Simulation summary

formula; space group; method; energy difference E(lowest other structure found) − E(crystal) [meV atom⁻¹]
AgSbS2; R-3m; a search for other structures (r2SCAN, from learned potentials' guesses); -37
Fe-Al compound Fe7Al8; #123; a search for other structures (r2SCAN, from learned potentials' guesses); -31
Ca-Ni compound Ca5Ni9; #160; a search for other structures (r2SCAN, from learned potentials' guesses); 6